Computed values

We ran HISS on the Cd2ZnSe3(11-20) surface (#156) (8.4 Å slab) and found that its electron affinity is 3.86 eV.